DFT results

## Al at the Σ11 [1-10] symmetric tilt grain boundary with (332) boundary plane in fcc Cu, replacing Cu, 3.34 solute atoms per nm²
r²SCAN results
minimum Al-Cu distance: 2.53 angstrom
nearest-neighbour Al–Al spacing (minimum): 2.53 angstrom
change in grain boundary normal expansion with respect to the clean boundary: 0.05 angstrom

## Al substituting for Cu at the (211) twin boundary in θ-CuAl2, 1.36 at/nm² of solute
r²SCAN results
remark: may include another fault beside the boundary
minimum Al-Cu distance: 2.37 angstrom
nearest-neighbour Al–Al spacing (minimum): 2.66 angstrom
Bader charge q_B of the Al impurity: 0.89 e
change in grain boundary normal expansion with respect to the clean boundary: 0.03 angstrom